Computed values

Crystal & Symmetry & Case & Theory & Remark & Result & expt. \\
\hline
Ga2SiTe & P3m1 & +2% biaxial strain in the (0001) plane & PBE+D3(BJ) & - & out-of-plane strain normal to (0001) -0.634 % & - \\
trigonal Pd$_{3}$AuInSn & P3m1 & - & LAK & - & electronic DOS in a window of about ±0.2 eV centered on the Fermi energy 0.407 states/eV per atom & - \\
tetragonal ordered Sn$_{0.5}$Ge$_{0.5}$Pb$_{3}$ & P$\bar{4}$2m & biaxial ε$_{∥}$ = +0.75%, (001) plane & r2SCAN & - & unit-cell parameter a 6.777 Å; lattice constant c 6.750 Å; calculated density 7.684 g/cc; average nearest-neighbor distance ⟨d$_{NN}$⟩ 2.868 Å; shortest Pb nearest-neighbour distance 2.803 Å; maximum distance from Pb to its first-shell neighbors 2.991 Å & - \\
fluorite-type CoSi2 & Fm-3m & -3% biaxial strain in the (001) plane, other dimensions held & PBEsol & - & electronic DOS in a window of about ±0.2 eV centered on the Fermi energy 0.321 states/eV per atom; Fermi-surface average of v$_{F}$ 7.757 10⁵ m/s; E$_{strained}$ − E$_{unstrained}$ 32.52 meV atom⁻¹; mean in-plane stress σ$_{∥}$ (positive = tensile) -14.86 GPa & - \\
orthorhombic La$_{16}$Fe$_{4}$Al$_{9}$ & Amm2 & - & PBE & - & V/N 27 Å3/atom & - \\
tetragonal Li$_{2}$VNbSe$_{6}$ & P4/m & - & PET-OMat-S (machine-learned potential) & - & elastic constant C$_{44}$ 0.42 GPa & - \\
hexagonal MoReTe$_{4}$ & P$\bar{6}$m2 & at 3 gigapascals & rev-vdW-DF2 & - & calculated band gap 0.0 eV & - \\
monoclinic GaAl$_{2}$BAs$_{4}$ & Cm & - & LDA & - & directional harmonic mean hole mass ⟨1/m$_{h}$*⟩⁻¹ 0.214 m0 & - \\
monoclinic ordered PtGe$_{0.5}$Si$_{0.5}$ & P2$_{1}$/m & - & PBEsol & - & unit-cell parameter a 5.662 Å; b lattice parameter 3.651 Å; lattice constant c 6.032 Å; calculated density 13.07 g/cc; average nearest-neighbor distance ⟨d$_{NN}$⟩ 2.445 Å; conventional unit-cell parameter β 90.31 deg & - \\
Mg4ZnSe5 & C2/m & - & PBE & - & E$_{form}$ -1.1 eV atom⁻¹ & - \\
tetragonal LaCuOS & P4/nmm & - & PET-OMAD-S+D3(BJ) (machine-learned potential) & - & lowest q = 0 optical phonon frequency ν$_{opt}$ (minus sign if imaginary) 33.92 cm⁻¹ & - \\
trigonal AgCuBr$_{2}$ & P3m1 & biaxial ε$_{∥}$ = +1.5%, (0001) plane & GFN1-xTB (tight binding) & doubtful & directional harmonic mean hole mass ⟨1/m$_{h}$*⟩⁻¹ 3.156 m0 & - \\
wurtzite CdTe & - & Cmc2₁ starting structure & PBE & - & elastic constant C$_{33}$ 63.50 GPa; elastic constant C$_{44}$ 11.33 GPa; relative energy vs. the wurtzite polymorph 0.00 meV atom⁻¹; VRH Poisson's ratio 0.333; aggregate compressional wave velocity V$_{P}$ 3.105 km s⁻¹; shear sound speed (polycrystalline) 1.554 km s⁻¹ & CdTe (F-43m): longitudinal speed of sound 3.08 km/s; CdTe (zincblende, F-43m): Poisson's ratio 0.41, transverse speed of sound 1.7 km/s (300 K) \\
hexagonal ordered In$_{0.5}$Ga$_{0.5}$N & P6$_{3}$mc & at 2 gigapascals & rSCAN & - & electron effective mass m* 0.10 m0 & - \\
rhombohedral GaAlNP & R3m & - & r2SCAN+rVV10 & - & calculated density 3.817 g/cc; average nearest-neighbor distance ⟨d$_{NN}$⟩ 2.029 Å; unit-cell parameter a 3.508 Å; lattice constant c 17.35 Å; mean first-shell distance at the P site 2.258 Å & - \\
BiSb$_{3}$S$_{3}$Te$_{3}$ & - & free-standing 2D crystal, in-plane ε$_{xx}$ = ε$_{yy}$ = +3% & PET-OMat-S+D3(BJ) (machine-learned potential) & - & E$_{strained}$ − E$_{unstrained}$ 11.05 meV atom⁻¹; average in-plane stress (tensile positive) 1.920 N/m & - \\
tetragonal SrMg$_{2}$In & P4/mmm & - & PET-MAD-S 1.6 (machine-learned potential) & doubtful: it relaxed to a cell whose proportions differ from the given one's by over 8% & lowest q = 0 optical phonon frequency ν$_{opt}$ (minus sign if imaginary) 89.21 cm⁻¹ & - \\
rock-salt CaS & - & biaxial ε$_{∥}$ = -1.2%, (111) plane & PET-OMat-S (machine-learned potential) & - & lowest q = 0 optical phonon frequency ν$_{opt}$ (minus sign if imaginary) 223.5 cm⁻¹ & - \\
orthorhombic YZrNO$_{2}$ & Pmma & - & r2SCAN & - & electron effective mass m* 0.47 m0 & - \\
monoclinic SnGe$_{2}$Se$_{3}$ & Cm & - & PBEsol & - & V/N 24 Å3/atom & - \\
orthorhombic-I HfO$_{2}$ & Pbca & - & SevenNet-l3i5 (machine-learned potential) & - & E$_{form}$ -3.5 eV atom⁻¹ & HfO2 (phase not stated): formation enthalpy -1140 kJ/mol, or -3.938 eV/atom \\
W3MoO12 & Cm & at 5 GPa & r2SCAN & - & V/N 14 Å3/atom & - \\
monoclinic ZrMoSi$_{4}$ & P2 & - & SevenNet-l3i5 (machine-learned potential) & - & E$_{form}$ -0.5 eV atom⁻¹ & - \\
Hf2N2O & Cmcm & on the lattice of Ti2N2O & optB86b-vdW & - & calculated band gap 0.9 eV & - \\